Computed values

| crystal | symmetry | theory | magnetization M [μB/atom] |
|---|---|---|---|
| TiAlScBeO6 | Pna21 | r2SCAN | 0.00 |